Calculated properties

LaScTiIr2 (#119); r2SCAN+D3(BJ)-ATM; N(E) within ~0.2 eV of EF 0.894 states/eV per atom
Sc4BiTe3 (#139), substitutional manganese on the bismuth site (Mn_Bi), 1 in every 4 substituted; r2SCAN; substitutional energy 2.07 eV
CaPbTe2 (#123); MACE-MPA-0 (machine-learned potential); V/N 34.4 Å^3/atom
MgRhCuSn (#216), substitutional indium on the tin site (In_Sn), 25% In-doped; r2SCAN; unit-cell parameter a 6.306 Å; average distance from the dopant site to its 8 nearest neighbors 2.747 Å; volume change per atom -0.077 %
PdAu5In2 (#55), substitutional zinc on the indium site (Zn_In), 6.25% Zn-doped; HSEsol; N(E) within ~0.4 eV of EF 0.264 states/eV per atom
Ta2O5 (tantalum pentoxide) (#65), substitutional chromium on the tantalum site (Cr_Ta), 1 in every 8 substituted; PBEsol+DMFT; largest screened d-shell local moment in the paramagnetic phase 1.072 μB; max. d-shell μ_inst 1.825 μB
FeCoHfSi2 (I-4m2), (100) surface, 5.6 Å film; r2SCAN; specific surface energy 2.85 J/m^2
Cu2HgSnSe2S2 (#42); HSE06 (remark: doubtful: it includes the strain energy of another functional's geometry); formation enthalpy -0.38 eV atom⁻¹
Ba4Cu2Au (C2/m); PET-OMat-S (machine-learned potential); bulk modulus B 17 GPa
AlB2-type MgB2 (P6/mmm); TM; N(E) within ~0.4 eV of EF 0.218 states/eV per atom
Ru2CoAl3 (#69), substitutional platinum on the aluminum site (Pt_Al) (next to 2 Co and 6 Ru), 1 in every 12 substituted; HSE06; N(E) within ~0.4 eV of EF 0.277 states/eV per atom
VIr2Co (#123), neutral iridium-on-vanadium antisite defect (Ir_V), 32-atom simulation cell, with respect to the elemental phases; r2SCAN+SOC; E_form 2.49 eV